GGA-PBEsol gives a neutral tantalum antisite on the hafnium site in HfTaNbC3 (I4mm) (30-atom cell, from the pure elements) a formation enthalpy of 0.5 eV.